Calculated properties

Formula & Case & Functional & Ground-state Bader charge of Hf [e] & Shift in the QTAIM atomic charge of Hf from its value in the defect-free crystal [e] \\
\hline
monoclinic HfO2 & Se_O center, charge +2, on the O site with 3 Hf at 2.04 to 2.14 Å, atom: Hf with 6 O at 2.03 to 2.22 Å and 1 Se at 2.63 Å, 2.3 Å from the defect & r2SCAN & 2.55 & -0.10 \\